Calculated properties

Formula, System, Method, Remark, "Electron affinity (from the bulk band edge, polarization's positive face) [eV]", "Electron affinity (from the bulk band edge, polarization's negative face) [eV]"
a free-standing (101) film of 4 cation layers cut from polar orthorhombic (Pca21) HfO2, "polar axis c, 1×2 cell, with 1 × (O²⁻ added on the positive face and O²⁻ taken off on the negative face) per 73 Å² cell", one-shot HSE06 on r²SCAN+rVV10 orbitals and geometries, not checked against measurements; it may have no barrier to the lower form; only metastable; the k-mesh can miss a band edge, 1.62, 1.65